DFT results

1. a C dangling bond (backed by three Si) with added OH near the interface of Al2O3 on 4H-SiC(0001), 1.1 Å into the 4H-SiC from interface 2, the C face, (000-1), of 4H-SiC against Al2O3: HISS (remark: one site in one model; the site was built around H, so may be tight; a lower structure may be missing; the passivant also bonds to other atoms; its depth differs with its charge; not checked against measurements) free-radical OH binding energy (positive for binding), total charge 0 unchanged 2.81 eV, binding energy (positive if bound) relative to a free OH radical (Fermi level at mid-gap of 4H-SiC) 2.68 eV, binding energy (positive if bound) relative to a free OH radical (Fermi level at the CBM of 4H-SiC) 0.84 eV
2. regular Si-Si bond with added OH near the interface of SiO2 on Si0.75Ge0.25(001) strained to Si, 1.6 angstroms inside the Si0.75Ge0.25 from interface 1: HSE06 hybrid DFT (remark: one site in one model; a lower structure may be missing; its depth differs with its charge; not checked against measurements) free-radical OH binding energy (positive for binding), total charge 0 unchanged 2.21 eV
3. Si dangling bond (backed by two C and one N) with added OH near the interface of nitrided SiO2 on 4H-SiC(11-20), 0.7 Å into the 4H-SiC from interface 2: r2SCAN meta-GGA (remark: one site in one model; the site was built around H, so may be tight; a lower structure may be missing; its depth differs with its charge; not checked against measurements) free-radical OH binding energy (positive for binding), total charge 0 unchanged 5.50 eV, binding energy (positive if bound) relative to a free OH radical (Fermi level at the VBM of 4H-SiC) 4.57 eV, binding energy (positive if bound) relative to a free OH radical (Fermi level at mid-gap of 4H-SiC) 5.50 eV, binding energy (positive if bound) relative to a free OH radical (Fermi level at the CBM of 4H-SiC) 5.27 eV